Relaxed structures from a DFT study of Ge on Se's site in MgZn7Se8 (F-43m)

They can include metastable forms and reference structures, such as a clean host or a free molecule. Learned potentials proposed many of the starting structures, and made any amorphous part.

A periodic cell (GeMg4Se31Zn28, charge +3, atomic moments summing to 0.6 μB), relaxed in r2SCAN:
64
Lattice="0 11.4043 0 -11.4043 0 0 0 0 11.4043" pbc="T T T"
Zn -8.589 2.864 -0.001
Zn -5.848 0.116 0.111
Zn -11.365 5.566 0.065
Zn -2.912 8.647 0.157
Se -9.995 7.121 1.347
Se -9.959 1.462 1.448
Se -4.302 1.477 1.428
Se -7.169 4.242 1.433
Se -1.477 4.242 1.406
Se -7.198 9.971 1.421
Se -4.281 7.148 1.451
Se -1.417 9.982 1.474
Zn -8.578 0.01 2.831
Zn -2.879 0.032 2.77
Zn -5.745 2.848 2.839
Zn -0.014 2.85 2.816
Zn -8.6 5.671 2.782
Zn -2.897 5.681 2.786
Zn -11.369 8.531 2.78
Zn -5.751 8.531 2.778
Se -1.409 7.09 4.142
Se -4.327 9.999 4.137
Se -1.472 1.431 4.242
Se -7.181 1.45 4.229
Se -9.957 4.228 4.204
Se -7.187 7.146 4.221
Se -4.26 4.258 4.262
Se -9.951 9.918 4.264
Zn -2.541 8.873 5.14
Zn -6.068 5.369 5.343
Zn -11.12 0.267 5.375
Mg -5.721 0.027 5.69
Zn -8.575 2.84 5.664
Zn -2.885 2.809 5.713
Mg -11.35 5.711 5.664
Zn -8.523 8.546 5.752
Se -9.933 1.379 7.122
Se -1.353 4.154 7.06
Se -7.17 4.255 7.138
Se -9.953 7.163 7.147
Se -4.272 1.456 7.153
Se -7.06 9.896 7.167
Se -1.846 9.602 7.344
Ge -3.345 7.731 8.057
Zn -11.365 2.789 8.54
Zn -5.733 2.813 8.54
Zn -8.571 5.729 8.538
Zn -8.5 11.341 8.534
Zn -11.338 8.475 8.601
Zn -2.986 0.081 8.654
Zn -2.611 5.312 8.659
Zn -5.729 8.725 8.816
Se -1.454 1.449 9.915
Se -4.282 4.222 9.927
Se -9.991 4.279 9.931
Se -7.155 7.153 9.933
Se -9.966 9.953 9.908
Se -7.185 1.448 9.96
Se -1.555 7.177 10.002
Se -4.317 10.13 10.189
Mg -11.392 0.017 11.383
Zn -2.87 2.813 11.37
Mg -5.723 5.7 11.396
Zn -8.574 8.562 11.356
